low-cristobalite SiO2(101) (single-silanol coverage: 4.9 nm⁻²), band of the bend of OH bonded to Si (3 modes per cell) at the reacting site before the step O-HfCl3* + N2H4 → O-HfCl2(NHNH2)* + HCl (earlier: HfCl4 binds at O-H and loses Cl as HCl), 1.6 nm² surface cell by PBEsol (remark: such values missed their lab check in r2SCAN+rVV10) → intensity-weighted band center in the harmonic approximation 875 1/cm
beta-Si3N4 (No. 176), silicon–oxygen complex (Si_{N}–O_{N}), charge -2, C1 symmetry, local vibrational mode: the only one, in a phonon gap by PBEsol at r2SCAN's lattice (remark: its lab check passed, but had no case like this; may lie within the host's longitudinal optical band) → harmonic vibrational frequency 731 1/cm
diamond cubic Si (Fd-3m), B on Si's site next to Pt on Si's site, charge 0, Cs but nearly C3v symmetry, local vibrational mode: the highest of 2, mainly a stretch of Si-B by RPBE at r2SCAN's lattice → harmonic mode frequency ω (64-site supercell, Brillouin zone sampled at one point) 644 1/cm
monoclinic HfO2 (No. 14), nitrogen–magnesium complex (N_{O}–Mg_{Hf}), charge +2, at a 3-fold site of O, C1 symmetry, local vibrational mode: the 2nd highest of 2, an asymmetric O-N-O stretch by r2SCAN (remark: its lab check passed, but had no case like this) → harmonic vibrational frequency 908 1/cm, harmonic wavenumber after ¹⁴N → ¹⁵N isotopic substitution at the defect N atom 892 1/cm, harmonic wavenumber after ¹⁶O → ¹⁸O isotopic substitution of one oxygen atom 1.38 Å from the defect's nitrogen 892 1/cm